Simulation summary

## PtFeBO$_{4}$ (Pnma, no. 62)
PBE+U results
atomic volume: 13.4 A^3/atom